Simulation summary

We ran r2SCAN on a Si dangling bond bonded to two Si atoms and one Ge atom near the interface of a HfO2/SiO2 gate stack on strained Si0.75Ge0.25(001), Si0.75Ge0.25 at the in-plane lattice constant of Si (0.4 Å into the Si0.75Ge0.25 from interface 1, the upper (001) face of Si0.75Ge0.25 against SiO2, total charge +1, reaction: Si-H + H in a bond of the channel → bare Si + H2) (remark: one path at one site in one model; the same calculation in HSE06 missed its lab check) and found that its energy of the transition state relative to the neutral dangling bond alone, H2 in the gas and a hole at the valence edge of Si0.75Ge0.25 is 0.87 eV and its energy of the final state relative to the neutral dangling bond alone, H2 in the gas and a hole at the valence edge of Si0.75Ge0.25 is 0.24 eV.
When a Si dangling bond (backed by two Si and one Ge, a centre of the Pb family) near the interface of SiO2 on biaxially strained Si0.75Ge0.25(001) (in-plane lattice constant of Si) (0.9 Å into the Si0.75Ge0.25 from interface 1, total charge +1, reaction: Si-H + H in a bond of the channel → bare Si + H2) is calculated with HSE06 (remark: one path at one site in one model; this method missed its lab check), the energy of the transition state relative to the neutral dangling bond alone, H2 in the gas and a hole at the valence edge of Si0.75Ge0.25 is 0.87 eV and the energy of the final state relative to the neutral dangling bond alone, H2 in the gas and a hole at the valence edge of Si0.75Ge0.25 is 0.26 eV.